Task: estimate the r2SCAN result for monoclinic Ge2 La1 Zn3 in C2/m.
Answer: width of the hyperbolic frequency range 0.00 eV and average interband ε₂ between 800 and 2500 nm 43

Task: estimate the r2SCAN result for monoclinic Ag1 Ga1 Zn1 in C2/m.
Answer: width of the hyperbolic frequency range 0.00 eV and average interband ε₂ between 800 and 2500 nm 50

Task: estimate the r2SCAN result for tetragonal Cu1 In4 Pd1 in P4/mmm.
Answer: width of the hyperbolic frequency range 0.00 eV and average interband ε₂ between 800 and 2500 nm 35

Q: What does r2SCAN give for rhombohedral Cu2 Sr2 Zn15 in R-3m?
A: The width of the hyperbolic frequency range is 0.00 eV and the average interband ε₂ between 800 and 2500 nm is 55.

Q: What does r2SCAN give for monoclinic Mg1 Pd2 Zn2 in C2/m?
A: The width of the hyperbolic frequency range is 0.00 eV and the average interband ε₂ between 800 and 2500 nm is 33.

Task: estimate the r2SCAN result for tetragonal Ba2 Ga3 Pd4 Si1 in P-4m2.
Answer: width of the hyperbolic frequency range 0.00 eV and average interband ε₂ between 800 and 2500 nm 42

Task: estimate the r2SCAN result for tetragonal Hf2 Sc1 Zr5 in I4/mmm.
Answer: width of the hyperbolic frequency range 0.00 eV and average interband ε₂ between 800 and 2500 nm 35

Task: estimate the r²SCAN+rVV10 result for trigonal Ga1 In1 Te1 in P3m1.
Answer: width of the hyperbolic frequency range 0.00 eV and average interband ε₂ between 800 and 2500 nm 22

Q: What does r2SCAN give for Ba2MgAu6Al in R-3m?
A: The width of the hyperbolic frequency range is 0.00 eV and the average interband ε₂ between 800 and 2500 nm is 30.

Task: estimate the r2SCAN result for Ba3Au4 in Immm.
Answer: width of the hyperbolic frequency range 0.00 eV and average interband ε₂ between 800 and 2500 nm 17

Task: estimate the r2SCAN result for tetragonal La2 Pd1 Pt3 Si4 in P-4m2.
Answer: width of the hyperbolic frequency range 0.00 eV and average interband ε₂ between 800 and 2500 nm 32

Task: estimate the r2SCAN result for CaNi6Ge4 in P-6m2.
Answer: width of the hyperbolic frequency range 0.00 eV and average interband ε₂ between 800 and 2500 nm 39

Task: estimate the r2SCAN result for Mg4IrPt2 in R-3m.
Answer: width of the hyperbolic frequency range 0.00 eV and average interband ε₂ between 800 and 2500 nm 44

Task: estimate the r2SCAN result for MgHf5 in P-62m.
Answer: width of the hyperbolic frequency range 0.00 eV and average interband ε₂ between 800 and 2500 nm 43

Q: What does r2SCAN give for orthorhombic Pa1 Rh1 S3 Tl1 in Cmcm?
A: The width of the hyperbolic frequency range is 0.19 eV and the average interband ε₂ between 800 and 2500 nm is 7.0.

Task: estimate the r²SCAN+rVV10 result for orthorhombic Nb1 S8 Ta1 W2 in Pmm2.
Answer: width of the hyperbolic frequency range 0.39 eV and average interband ε₂ between 800 and 2500 nm 5.9